Computed values

compound & method & newly formed In–N bond distance in product 1 [Å] & Mayer bond order (MBO) of the newly formed In–N bond in the first product & Hirshfeld partial charge on the In atom of the first product [e] & distance between the newly bonded Al and Cl atoms in the second product [Å] & Al-Cl Mayer BO (bond formed, product 2) & net charge on Al in the second product from Hirshfeld population analysis [e] \\
\hline
the gas-phase ligand exchange InCl3 + Al(N(CH3)2)3 → In(N(CH3)2)Cl2 + Al(N(CH3)2)2Cl & ωB97X-D3(BJ) & 1.98 & 1.10 & 0.66 & 2.10 & 1.13 & 0.57 \\